{"formula": "Ta on Hf's site near the interface of monoclinic HfO2(001) on amorphous SiO2", "case": "1.0 Å into the monoclinic HfO2 from interface 2, at a site bonded to 7 O", "xc": "HSE06", "remark": "one site in one model; shallow levels aren't counted", "preferred charge state with EF at the top of the valence band of monoclinic HfO2 [e]": 1, "stable charge with the Fermi level at the CBM of monoclinic HfO2 [e]": -1}